Calculated properties

When the reaction O-H* + SiH4 → O-SiH3* + H2 (first ligand exchange) on hydroxylated m-HfO₂(1̄11) (2.3 terminal OH nm⁻², 2.3 bridging OH nm⁻²) (1.31 nm² cell) is calculated with r²SCAN+rVV10, the ΔZPE_ads (pre-reaction state) is 0.13 eV and the ZPE correction to the reaction energy from separated reactants to separated products is -0.13 eV.

When a shorted capacitor of wurtzite Al0.67Sc0.33N (0001) on Mo(110) and under Ru(0001) (8 cation planes thick, ordered alloy with zigzag chains of the rarer cation, bcc Mo and hcp Ru strained to fit the film, abrupt single-domain model) is calculated with r²SCAN+rVV10 (remark: not checked against measurements), the lower principal strain of the bottom electrode to fit the film (positive if tensile) is -4.3 %, the higher principal strain of the bottom electrode to fit the film (positive if tensile) is 3.6 %, the lower principal strain of the top electrode to fit the film (positive if tensile) is 4.4 % and the higher principal strain of the top electrode to fit the film (positive if tensile) is 4.9 %.

We ran HSE06-D3(BJ)//r²SCAN+rVV10 on the etch step (*N)SiF3 + HF(g) + HF(g) → *NH + HF(g) + SiF4(g) (HF breaking the last Si-N back bond, with a second HF as the proton's relay; once the site has reacted with 2 HF) on Si₃N₄ (amorphous, surface NH₂: 4.3 nm⁻², surface NH: 4.3 nm⁻²) (at the Si that starts bonded to F at 1.57, F at 1.58, F at 1.59 and N at 1.68 Å, whose 1.68 Å bond breaks, 1.16 nm² cell) (remark: one patch of a glass that a learned potential made; one site of one small amorphous model; the reference surface relaxed to a lower form; the saddle covers only a later part of the step; the surface is metastable, as it has a lower form) and found that its theoretical energy gap Eg of the thin slab with its surface states at the transition state is 4.96 eV.

When the step SiH₄* → SiH₃* + H* on EtCp-precovered CoSi(100) (Co/Si termination, 1.9 EtCp nm⁻²) (1.56 nm² cell) is calculated with r²SCAN+rVV10//rev-vdW-DF2 (remark: the same calculation in rev-vdW-DF2 missed its lab check on clean surfaces' barriers; it may split as it lands; the saddle has no imaginary mode on a rigid slab; the saddle is mainly another motion than the bond's breaking; the slab's lower magnetic state isn't used), the barrier height from the adsorbed reactant to the transition state is 0.13 eV.

We ran r2SCAN on an O atom (bonded to 4 In; 3.54 Å from the defect) at an O vacancy (charge 0; the missing O was bonded to 3 In; nearest metals In at 1.8 Å, In at 1.9 Å, In at 2.4 Å, Zn at 3.0 Å and In at 3.8 Å) in a-In-Zn-O (cation ratio In:Zn = 5:1) (remark: such values missed their lab check; a learned potential made the glass) and found that its C_Q(¹⁷O) is 1.23 MHz and its asymmetry parameter η of the electric field gradient tensor is 0.84.

We ran LC-ωPBE-D3(BJ)/SMD//B3LYP-D4 on the aqueous cleavage of the Si-As bond of SiF3-AsH2 (a cluster model of arsenic-doped silicon) by water (3 further explicit waters, in pure water, associative path) (remark: this method missed its lab check) and found that its relative Gibbs energy of the pre-reactive complex (25 °C, separated reactants as zero) is 30.3 kJ/mol, its ΔG(INT1, adduct) at 25 °C relative to separated reactants is 12.4 kJ/mol, its relative Gibbs energy of the adduct INT2 (25 °C, separated reactants as zero) is 12.8 kJ/mol, its ΔG(separated reactants → TS3, 25 °C) for Si–As cleavage coupled with 2 H transfers is 41.4 kJ/mol and its G(product complex) − G(separated reactants) at 25 °C is -56.9 kJ/mol.

We ran binary-encounter-Bethe (BEB) theory on G0W0 levels//ωB97X-D3(BJ) on gaseous ZnH(NEt2) (name: (diethylamido)hydridozinc) (remark: this method missed its lab check) and found that its peak electron-impact TICS is 17.4 Å².

We ran r2SCAN on an O vacancy with added H and F near the interface of HfO2/SiO2 on Si(001) (0.1 Å into the amorphous SiO2 from interface 1, the upper (001) face of Si against SiO2) (remark: one site in one model; shallow levels aren't counted) and found that its charge state of lowest formation energy over the whole Si band gap is 0.00 e.

When antipolar Pbca-ZrO₂ with 6.25% of the host cations replaced by zinc and 6.25% by molybdenum (stress-free, one quasi-random Zr28Zn2Mo2O64 cell) is calculated with r2SCAN (remark: not checked against measurements), the min(apc, bpc, cpc) is 5.024 angstrom, the intermediate pseudocubic lattice parameter is 5.087 angstrom and the longest edge of the pseudocubic cell is 5.246 angstrom.

When one S atom on free-standing monolayer h-BN with a Stone–Wales defect (the relaxed defect's two sides differ, and one is called the upper) is calculated with r²SCAN+rVV10 (remark: bonds of the sheet break open; new bonds form within the sheet; leaves out a step that changes one of the sheet's bonds; the atom heals the defect; only between two bound sites, not for getting free), the zero-point correction to the barrier to pass through the sheet from where it lands (from above) is 0.02 eV.

When an O atom (bonded to 2 Ga and 2 Zn; 2.77 Å from the defect) at an O vacancy holding one H (charge +1; as H on metal; the missing O was bonded to 1 Ga and 3 Zn; nearest metals Zn at 2.0 Å, Zn at 2.0 Å, Ga at 2.1 Å, Zn at 2.1 Å and Ga at 3.2 Å) in a-Ga-Zn-O (cation ratio Ga:Zn = 1:1) is calculated with HSE06 on r²SCAN geometries (remark: such values missed their lab check; a learned potential made the glass), the C_Q(¹⁷O) is 2.10 MHz.

When a C atom (in C6H5CoO; bonded to H, 2 C and Co; one of 4 alike) of the adsorbed product of the step CoCp(CO)2 → Co(C5H5)(CO)* + CO* on adsorbate-free Ti (0001) facet (coverage 0.84 per nm²) is calculated with r²SCAN ΔSCF on r²SCAN+rVV10 geometries (remark: its lab check passed, but had no case like this; the product may have lower forms), the C 1s binding energy (referenced to the Fermi level, calibrated to one measured line) is 284.53 eV.

We ran r²SCAN+rVV10 on the reaction SiH4(g) → SiH3* + H* (dissociative adsorption; SiH3 goes to the In atom and H to the N atom) at two top atoms that face each other across a trough (bare In and bare N) on clean InN(10-10) (1.61 nm² cell) (remark: not checked against measurements) and found that its adsorption energy prior to reaction, negative for binding is -0.47 eV and its reaction energy relative to the separated reactants, product at the best site found is -2.06 eV.

When the formation of [RhH(acac)F] from [Rh(acac)] and HF by gas-phase oxidative addition (acac: acetylacetonate) is calculated with ωB97X-D3(BJ) (remark: a ground state's spin is unsure), the ΔS‡ for the triplet channel referenced to the isolated reactants (T = 298 K, p = 1 bar) is -130.1 J/(mol K) and the change in zero-point energy on going from the free reactants to the triplet transition state is -5.3 kJ/mol.

We ran harmonic transition-state theory on RPBE//rev-vdW-DF2 on the reaction RhCp(CO)2* → Rh(cyclo[CCHCHCHCH])(CO)2* + H* on Rh(211) precovered with 11.2 H per nm² (1.78 nm² cell) (remark: an adsorbate's ring lies on the surface, and has nearly left its metal; the barrier may be too low, as DFT didn't follow the whole path; DFT didn't follow the whole path; the saddle is mainly another motion than the bond's breaking; may be too fast, as any rise to the separated fragments isn't counted) and found that its log₁₀ of the forward rate constant kf (s⁻¹) at 200 °C is 5.7, its log₁₀ of the forward rate constant kf (s⁻¹) at 300 °C is 7.0 and its log₁₀ of the forward rate constant kf (s⁻¹) at 400 °C is 7.9.

We ran LDA on a bilayer of H-MoSTe (S-Mo-Te from the bottom) midway between AbA BaB and AbA CbC stacking (sites lettered from the bottom, anions in capitals) (remark: not checked against measurements; rough, as the gap is nearly or fully closed) and found that its relative stacking energy (AbA BaB set to zero) is 35.62 meV per unit cell, its interlayer separation measured between the facing planes of atoms is 3.258 angstrom and its electrostatic potential difference (vacuum above minus vacuum below) is 2501.0 mV.